DFT results

ordered Ba₀.₅Ca₀.₅FCl (Imma) by PBE+D4 (remark: doubtful: it includes the strain energy of another functional's geometry) -> formation energy -3.3 eV/atom
ordered Ti₂TaMo₀.₅W₀.₅Si₄ (Amm2) by SCAN (remark: doubtful: it includes the strain energy of another functional's geometry) -> formation energy -0.3 eV/atom